First-principles data

intermetallic VCrZn4 (F-43m) by DFT (r2SCAN) => average Bader volume of V 13.3 Å3, average Bader volume of Cr 14.1 Å3, average Bader volume of Zn 14.3 Å3
HfZrTa2Sn2 (I4mm) by DFT (r2SCAN) => unscreened plasma energy of the conduction electrons 3.74 eV, minimum Drude plasma frequency over polarization directions 3.51 eV, lowest plasmon energy ħω_pl 17.93 eV, fraction of incident sunlight absorbed by an opaque specimen 45 %, light transmittance τv of a 10 nm layer 25 %, width of the hyperbolic region 0.00 eV
Ca7Bi3N2 (calcium bismuth nitride) (Cmmm) by r²SCAN+rVV10 => computed Eg 0.00 eV
alpha-Zn2P2O7 (C2/c) by DFT (r2SCAN) => average Bader volume of Zn 9.5 Å3, average Bader volume of P 2.7 Å3, average Bader volume of O 13.9 Å3
Th4GeAsTe2 (P2/m) by r²SCAN+rVV10 => centre of gravity of the occupied Te 5s states with respect to the Fermi energy -12.49 eV, per-atom electron population of the occupied Te(5p) states 4.3, centre of gravity of the occupied Te 5p states with respect to the Fermi energy -4.28 eV
Cs2RbPb2Cl7 (cesium rubidium lead chloride) (I4/mmm) by r²SCAN+rVV10 => computed minimum vertical band gap in the presence of SOC 1.77 eV
Tb2ZrSe5 (terbium zirconium selenide) (Pnma) by DFT (r2SCAN) (remark: 4f levels left out) => energy above the convex hull 24 meV per atom, ρ_calc 7.11 g/cm^3
intermetallic Mg5AgIn2 (Imm2) by DFT (r2SCAN) => Ag 4d contribution to N(EF) in states per eV per Ag atom 0.035, In 5s contribution to N(EF) in states per eV per In atom 0.071, In 5p contribution to N(EF) in states per eV per In atom 0.38
BaMgZnV2O8 (Iba2) by DFT (r2SCAN) => electron mass parallel to the a-axis 2.8 mₑ, c-axis electron effective mass 3.0 mₑ, electron effective mass along b 3.8 mₑ
SrPt3Au9 (C2/m) by DFT (r2SCAN) => g(EF) 0.32 per eV per atom
Ag2HgGeTeSe3 (Cm) by r²SCAN+rVV10 => average Bader volume of Ag 23.3 Å3, average Bader volume of Hg 27.6 Å3, average Bader volume of Ge 17.4 Å3, average Bader volume of Te 36.2 Å3, average Bader volume of Se 29.7 Å3
intermetallic TaMn2Pt (P4/mmm) by DFT (r2SCAN) => (ρλ)_max (worst transport axis) 19.3 ×10⁻¹⁶ Ω m², current spin polarization -54 %
C10H7F3N2O2 (P21) by hybrid DFT (HSE06) => computed minimum direct band gap 3.86 eV, computed Eg (with SOC) 3.86 eV
Y(OH)Se (P21/m) by DFT (r2SCAN) => Pugh's ratio B/G 2.26, longitudinal sound velocity vL 4.81 km/s, transverse elastic wave velocity vt 2.54 km/s, Debye velocity 2.84 km/s, θD 330 K, minimum lattice thermal conductivity κ_min 0.84 W/m-K
intermetallic Sc6Pt13In4 (Im-3m) by DFT (r2SCAN) => λ at the reflectance dip 410 nm, R at the reflectance dip 48 %
Mg4ZrTa3N8 (magnesium zirconium tantalum nitride) (R-3m) by DFT (r2SCAN) => unscreened plasma energy of the conduction electrons 4.71 eV, minimum Drude plasma frequency over polarization directions 2.77 eV, lowest plasmon energy ħω_pl 2.02 eV, photon-energy span of the clear window above the plasmon 0.84 eV, fraction of incident sunlight absorbed by an opaque specimen 51 %, light transmittance τv of a 10 nm layer 94 %